First-principles data

formula	space group	case	functional	EA [eV]
monoclinic Sc₂(SeO₃)(SeO₄)(TeO₃)	P2₁/c	(001) surface, terminated by O over O, Se and Te, from the bulk band edges	r²SCAN	3.58
Cd5TeS4	R3m	(01-120) surface, ending in Cd5TeS4 over Cd5TeS4, from the bulk band edges	HSE06	4.59